First-principles data

crystal & system & theory & ΔS‡ (298 K, 1 bar, singlet path, vs. separated reactants) [J/(mol K)] & zero-point energy correction to the activation enthalpy from separated reactants (singlet pathway) [kJ mol⁻¹] \\
\hline
gas-phase reaction Rh(C5H4CH3)(C6H8) + N$_2$H$_4$ → Rh(NH$_2$NH)(C6H8) + C5H5CH3 & MeCpH: 1-methylcyclopentadiene, chd: 1,3-cyclohexadiene & ωB97X-D3(BJ) & -168.1 & -8.1 \\
gas-phase reaction Rh(C$_2$H$_4$)$_2$(acac) + HBr → RhH(C$_2$H$_4$)$_2$(acac)Br & acac: acetylacetonate & ωB97X-D3(BJ) & -145.3 & 4.7 \\